Within HSE06, a (100) film of Ta3W2Mo (about 8 Å thick (on the ordered crystal's own axes), with Nb for the outermost W) is found to have an electron work function of 3.63 eV. The (010) surface of Sc3RhCo2Ge3 (Amm2) (5.5 Å film) was studied in HSE06, where its electron work function equals 3.39 eV. A thin (100)-oriented layer of Zr2PdH2 (zirconium palladium hydride) (around 8 angstroms thick, outermost hydrogen swapped out for fluorine) was studied in r²SCAN, where its electron work function equals 3.60 eV. Within HISS, a thin (110)-oriented layer of HfZr2Ag intermetallic (thickness ≈ 9 Å) is found to have an electron work function of 3.97 eV. Within r²SCAN, the (110) surface of Pt3Cu (P4/mmm) (3.9 Å film) is found to have an electron work function of 5.60 eV. Within mBEEF, a thin (001)-oriented layer of NiCu intermetallic (around 12 angstroms thick, outermost copper swapped out for manganese) is found to have an electron work function of 4.50 eV. Within BEEF-vdW, the (100) surface of BaAgSn (P4/nmm) (12.2 Å film) is found to have an electron work function of 3.26 eV. Within SCAN+rVV10, the (100) surface of HfTiB4 (I-4m2) (4.8 Å film) is found to have an electron work function of 4.87 eV.